Simulation summary

compound & symmetry & theory & result \\
\hline
Mg$_4$Ir$_7$As$_6$ & Im-3m, #229 & PBE & density 11.48 g/cm^3; ΔE vs. competing phases 2 meV per atom; crystal binding energy relative to isolated atoms 4.85 eV/atom; electronic density of states at the Fermi level N(E$_F$) 0.39 per eV per atom \\
Pr$_2$Fe$_3$Co$_6$Si$_9$ & I4/mmm, #139 & r2SCAN & density 6.80 g/cm^3; ΔE vs. competing phases 27 meV per atom; electronic density of states at the Fermi level N(E$_F$) 0.43 per eV per atom \\